Within r2SCAN, TiHf2V in F-43m (remark: doubtful) is found to have a density of 9.709 g/cm³, a mean distance to the nearest neighbour of 2.936 Å, a lattice constant a of 6.781 Å and a mean distance from the Hf site to its 8 nearest neighbours of 2.936 Å.

CaMgAu2Ga in I-4m2 was studied in r2SCAN, where its density equals 8.312 g/cm³, its mean distance to the nearest neighbour equals 2.786 Å, its lattice constant a equals 4.168 Å, its lattice constant c equals 12.14 Å and its mean distance from the Ga site to its 8 nearest neighbours equals 2.809 Å.